First-principles data

Al + OH dissociation channel of the isolated Al(OH) molecule | ωB97M-V//ωB97X-D3(BJ) (remark: not checked against measurements) | energy required to break the bond at T = 0 K: 5.68 eV